Computed values

(1 0 0)-oriented LiCaAs surface (P4/nmm, #129), 10.5-Å-thick slab by hybrid DFT (HSE06) (remark: doubtful: the cell, or its vacuum, may be too small for this result) → ionisation energy 3.20 eV
BaMgS2 (Pnma), (100) surface, 3.6 Å film by HISS+SOC → ionisation energy 5.67 eV
CsHSe (P21/m), (110) surface, 10.8 Å film by mBEEF → ionisation energy 4.66 eV
(1 1 0)-oriented In2SnS surface (I-42d, #122), 8.8-Å-thick slab by HSE03+SOC → ionisation energy 4.77 eV